We ran r2SCAN+rVV10 on polar o-HfO2 with 6.25% of the cations replaced by Al and 1.56% of the O sites left vacant as compensation ((001) film at -1% biaxial strain, one quasi-random Hf30Al2O63 cell, uniform polarization reversal through the tetragonal structure) (remark: the tetragonal structure is distorted) and found that its average relative displacement of anions and cations on polarization reversal is 0.504 Å and its path-averaged effective charge of an anion is -1.99 e.

We ran ωB97M-V without VV10//ωB97X-D3(BJ) on gaseous HfCl4(NCMe) (name: (acetonitrile)tetrachlorohafnium) (remark: not checked against measurements) and found that its mean electronic polarisability at zero frequency is 18.8 Å³.

When substitutional Fe on the Hf site (FeHf) in monoclinic hafnium oxide in #14 (charge 0, spin 2, about C1 symmetry, nucleus: O with 1 Fe at 2.03 Å and 3 Hf at 2.18 to 2.30 Å, 2.03 Å from the atom with the most spin) is calculated with r2SCAN on HSE06 geometries (remark: the ground state is unsure), the eQV_zz/h at the ¹⁷O nucleus is -3.98 MHz and the net spin within the atom's Voronoi cell is -0.004 electrons.

We ran PBEsol on O-doped wurtzite AlN with O on 6.25% of anion sites and charge-compensating vacancies on 2.08% of cation sites ((0001) film at +3% biaxial strain, Al47N45O3 cell, single domain) (remark: the same calculation in r2SCAN+rVV10 missed its lab check) and found that its d33,f (clamped film, out-of-plane) is 9.23 pm/V.

We ran ωB97M-V//r2SCAN+rVV10 on an inhibitor layer of butylamine (bound by BuNH2 + OH* → C4H10N* + H2O) on amorphous SiO2 with 4.1 OH per 100 Å² of surface (1.45 nm² cell) (remark: r2SCAN+rVV10 missed its lab check on layers' densities and losses; one patch of a glass that a learned potential made; the slab has a lower form; this layer may not form) and found that its stepwise reaction energy per added molecule for a coverage increase from 0 to 0.7 molecules/nm² is -0.04 eV, its stepwise reaction energy per added molecule for a coverage increase from 0.7 to 1.4 molecules/nm² is 0.12 eV, its stepwise reaction energy per added molecule for a coverage increase from 1.4 to 2.1 molecules/nm² is 0.15 eV and its stepwise reaction energy per added molecule for a coverage increase from 2.1 to 2.8 molecules/nm² is 0.09 eV.

When the fifth transition state in the aqueous cleavage of the Si-N bond of Si(NH2)F2-N(SiH3)2 (a cluster model of silicon nitride) by H3PO4 (3 further explicit waters, etchant at 1 mol/L, associative path; at this point: H transfer) is calculated with B3LYP-D4/C-PCM, the Si–N_LG distance (LG: leaving group) is 1.963 Å and the imaginary frequency magnitude is 538 cm-1.

When a surface Rh atom (bonded to 9 Rh, and to Cl of the adsorbate; 0.1 Å above the adsorbate-free surface's top heavy atom) beside intact adsorbed HCl on bare Rh(111) surface (coverage 1.01 per nm²) is calculated with r2SCAN+rVV10 (remark: at best metastable, as a reacted form is lower), the length of the shortest rhodium–rhodium bond is 2.69 Å, the max. Rh-Rh bond distance is 2.70 Å and the Rh(surface)-Cl(adsorbate) bond distance is 2.52 Å.

We ran r2SCAN+rVV10 on the reaction HfCp(NMe2)3 → C11H22HfN3* + H* (by C-H scission; HfCp(NMe2)3 = (cyclopentadienyl)tris(dimethylamido)hafnium) at a full inhibitor layer of methanesulfonic acid (bound by MeSO3H → CH3SO3* + ½ H2; 5.7 per nm²), less one molecule per cell, on pristine Ru(0001) (1.57 nm² cell) (remark: the inhibitors move aside, over an unknown barrier) and found that its d(C–H) of the reacting pair at the TS is 1.57 Å, its d(H–Ru) of the reacting pair at the TS is 1.79 Å and its d(C–Ru) of the reacting pair at the TS is 3.59 Å.

When splitting of chemisorbed CH4 into adsorbed CH3 and a hydrogen adatom on Si-terminated C54-type TiSi2(111) is calculated with rev-vdW-DF2, the d(C–H) at the transition state for the bond being cleaved is 1.81 Å, the imaginary frequency of the transition state (magnitude, rigid slab) is 276 cm-1, the transition-state net Bader charge of the adsorbate is -0.74 e and the ZPVE correction to the forward barrier height is -0.11 eV.

We ran LAK on r2SCAN geometries on an In atom (bonded to 5 O and 1 H; to 6 O without the defect; 2.13 Å from the defect) at an O vacancy holding one H (charge +1; as H on metal; the missing O was bonded to 2 In, 1 Ga and 1 Zn; nearest metals Ga at 1.7 Å, In at 2.4 Å, Zn at 2.6 Å, In at 2.8 Å and Zn at 3.2 Å) in InGaZnO4 with an amorphous structure (remark: such values missed their lab check, which had only other elements; a learned potential made the glass) and found that its C_Q(¹¹⁵In) is 197 MHz.

We ran PBEsol on N at the coincidence interface of Cu(111) with Ta-terminated WC-type TaN(0001) (one solute atom per 0.66 nm², matched at 4:3 surface cells, rotated by 30°, TaN strained by -0.6% and -0.6%) (remark: the same calculation in r2SCAN missed its lab check; an idealized interface, with no sites tried inside the TaN; the conductor would break within itself first) and found that its Rice-Wang strengthening energy per solute atom (positive = strengthening, negative = embrittling), solute remaining on the TaN surface is -1.91 eV.

We ran rev-vdW-DF2 on Ti substituting for Mo in free-standing monolayer 2H-MoS2 (remark: such values missed their lab check) and found that its (2-/-) thermodynamic transition level above the valence band edge is 1.66 eV, its (2-/-) thermodynamic transition level below the conduction band edge is 0.07 eV and its (-1/-2) charge transition level relative to the vacuum level is -4.50 eV.

When the aqueous reaction of H3PO4 with Si(NH2)2(OH)–NH2 (a molecular model of silicon nitride) to cleave the Si–N linkage (3 further explicit waters, etchant at 1 mol/L, associative path) is calculated with PBE0-D3(BJ)/SMD//B3LYP-D4 (remark: this method missed its lab check; ωB97M-V's Si-N barriers are far below those from measured etch rates), the largest free energy barrier at 25 °C measured from the reactants or any preceding minimum is 44.3 kJ/mol and the log10(k_Eyring/s⁻¹) per bond at 25 °C with 1 mol/L etchant is 5.0.

We ran r²SCAN on an In atom (neighbours O at 2.07, 2.11, 2.11, 2.19 and 2.25 Å; nearest metal In at 3.16 Å; 2.31 Å from the defect) at an O vacancy (charge +2; the missing O was bonded to 3 In; nearest metals In at 2.2 Å, In at 2.3 Å, In at 2.3 Å, In at 3.6 Å and In at 3.6 Å) in amorphous ternary oxide containing indium and gallium in a mole ratio of 3 to 1 (remark: not checked against measurements; a learned potential made the glass; without the cell's charged background, about 0.2 eV higher per unit of positive charge; with the core hole its sign may differ) and found that its In 1s binding energy shift in the initial-state approximation, relative to the In mean in the pristine film is 0.32 eV and its initial-state contribution to the In 1s binding energy shift, referenced to the same atom with no defect present is 0.81 eV.

We ran r2SCAN+rVV10 on a surface O atom (bonded to Al, and to Si of the adsorbate; accepting an H bond from O; 0.4 Å below the adsorbate-free surface's top heavy atom) beside reacted SiMeCl3 (split into CH3Cl2Si (on O) and Cl (with no bond to the surface)) on a-Al2O3 functionalized with OH at 7.2 groups/nm² (coverage 0.90 per nm²) (remark: one small patch, and a learned potential made the glass; the surface is metastable, as it has a lower form; other products may be lower) and found that its d(O–Al) is 1.74 Å, its O(surface)-Si(adsorbate) bond distance is 1.61 Å and its H···A hydrogen-bond length (accepted from O) is 2.04 Å.

We ran r2SCAN+rVV10 on an isolated Co adatom on Cu(111) with 25% In in the top layer (remark: not checked against measurements; the added element's arrangement is assumed) and found that its adatom migration barrier for hopping in the most favorable direction is 0.551 eV.